Computed values

HSE06-D3(BJ)//r²SCAN+rVV10 with a ωB97M-V cluster correction predicts that the etch step (*O)SiF3 + HF(g) + NH3(g) → *OH + NH3(g) + SiF4(g) (HF breaking the last Si-O back bond, with NH3 as the proton's relay; once the site has reacted with 2 HF) on α-cristobalite SiO2(101) with 4.9 NH2 per nm² (1.63 nm² cell) (remark: r2SCAN+rVV10 missed its lab check on barriers; a better way to the gas may need less; the surface is metastable, as it has a lower form) has an overall reaction barrier, taken as the greatest climb from any state to a later one on the energy profile including desorption of 1.78 eV. BEEF-vdW on rescaled rev-vdW-DF2 geometries gives outdiffusion of nitrogen at the ScSi(010) surface with Sc termination (axes c < a < b, the most weakly bound atom of an adsorbed layer of 10.3 N atoms/nm² (6 per cell), with the others left on the surface, from its most stable site up to 2.15 Å deep to that on the surface) (remark: not checked against measurements) an effective barrier for the overall process, ZPE not included of 1.28 eV. BEEF-vdW on rescaled rev-vdW-DF2 geometries gives outward diffusion of N at the Si/Ti-terminated TiSi(210) surface (axes b < c < a, the most weakly bound atom of an adsorbed layer of 5.1 N atoms/nm² (5 per cell), with the others left on the surface, from its most stable site 2.15 to 4.3 Å deep to that up to 2.15 Å deep) (remark: not checked against measurements) an effective barrier for the overall process, ZPE not included of 1.04 eV. HSE06-D3(BJ)//r²SCAN+rVV10 gives the ligand transfer F* + BBr3 → Br* + BFBr2, which hands Br to a top Hf atom (originally bonded to 6 F) on non-crystalline HfF4 (1.39 nm² cell) (remark: r2SCAN+rVV10 missed its lab check on barriers; a more strongly bound state lies off this path; one site of one small amorphous model) an effective barrier including desorption, defined as the largest rise from any state to a later state of 0.22 eV. r²SCAN+rVV10 predicts that the ligand transfer F* + AlCl(CH3)2 → CH3* + AlFCl(CH3), which hands CH3 to the added Al atom (originally bonded to 5 F) on α-AlF3 (01-12) surface with one additional AlF3 unit on it (1.92 nm² cell) (remark: this method missed its lab check on barriers; a higher saddle may lie on the way; a more strongly bound state lies off this path; the barrier may be largely the molecule's release from another site) has an effective barrier including desorption, defined as the largest rise from any state to a later state of 2.12 eV. r²SCAN+rVV10 on rescaled rev-vdW-DF2 geometries predicts that inward transport of nitrogen atoms at the (100)-oriented molybdenum surface (1.3 N atoms/nm², from its most stable site up to 2.15 Å deep to that 2.15 to 4.3 Å deep) (remark: the same calculation in rev-vdW-DF2 missed its lab check; run without spin, though it may be magnetic) has an effective barrier for the overall process, ZPE not included of 1.56 eV. HSE06-D3(BJ)//r²SCAN+rVV10 predicts that the ligand transfer F* + CH3COCl → Cl* + CH3COF, which hands Cl to a top Zn atom (originally bonded to 4 F and 1 O) on fluorinated wz-ZnO(10-10), 11.9 F nm⁻² (1.34 nm² cell) (remark: r2SCAN+rVV10 missed its lab check on barriers; a higher saddle may lie on the way; a more strongly bound state lies off this path; the barrier may be largely the molecule's release from another site; the surface is metastable, as it has a lower form) has an effective barrier including desorption, defined as the largest rise from any state to a later state of 0.58 eV. HSE06-D3(BJ)//r²SCAN+rVV10 gives the ligand transfer F* + AlCl(CH3)2 → CH3* + AlFCl(CH3), which hands CH3 to a top Hf atom (originally bonded to 5 F and 1 O) on F-covered amorphous HfO2 (6.7 F atoms/nm²) (1.19 nm² cell) (remark: r2SCAN+rVV10 missed its lab check on barriers; a more strongly bound state lies off this path; one patch of a glass that a learned potential made; the barrier may be largely the molecule's release from another site; the surface is metastable, as it has a lower form) an effective barrier including desorption, defined as the largest rise from any state to a later state of 2.38 eV. rev-vdW-DF2 predicts that O penetration into CoSi2(110) (Co/Si termination) (1.2 O atoms/nm², from its most stable site on the surface to that up to 2.15 Å deep) (remark: not checked against measurements; a lower route may have been missed) has an effective barrier for the overall process, ZPE not included of 3.23 eV, a barrier zero-point correction ΔZPE of -0.02 eV and an attempt frequency ν0 (T = 300 °C) of 5.5e+12 s⁻¹. RPBE on rescaled rev-vdW-DF2 geometries gives outward migration of B at the γ-TiAl(110) surface with Al termination (indices of the four-atom cell, 1.5 B atoms/nm², from its most stable site up to 2.15 Å deep to that on the surface) (remark: not checked against measurements) an effective barrier for the overall process, ZPE not included of 1.74 eV. r²SCAN+rVV10 predicts that the ligand transfer F* + B(CH3)3 → CH3* + BF(CH3)2, which hands CH3 to a top Al atom (originally bonded to 2 O and 2 F) on F-covered amorphous Al2O3 (7.2 F atoms/nm²) (1.11 nm² cell) (remark: this method missed its lab check on barriers; a more strongly bound state lies off this path; one patch of a glass that a learned potential made; the surface is metastable, as it has a lower form) has an effective barrier including desorption, defined as the largest rise from any state to a later state of 0.75 eV. HSE06-D3(BJ)//r²SCAN+rVV10 gives the etch step (*Ge)GeF3 + HCl(g) → *GeH + GeClF3(g) (HCl breaking the last Ge-Ge back bond; once the site has reacted with 2 F2) on (100) germanium with a 2×1 dimer reconstruction and every dimer atom singly F-terminated (1.28 nm² cell) (remark: r2SCAN+rVV10 missed its lab check on barriers; a better way to the gas may need less; other bonds change too) an overall reaction barrier, taken as the greatest climb from any state to a later one on the energy profile including desorption of 1.75 eV.